DFT-HSE06 predicts that Zn2AsN3 (space group Cmc21) has a calculated smallest valence-to-conduction band gap at the same k-point of 3.145 eV.